Calculations on CaNiIn2 [Cmcm] with r2SCAN yield a shear modulus of 34 GPa and a Young's modulus of 87 GPa.
Calculations on rhombohedral Bi$_{15}$Sc$_{16}$RhO$_{48}$ [No. 146] with r2SCAN yield a volume of 14 Å³ per atom.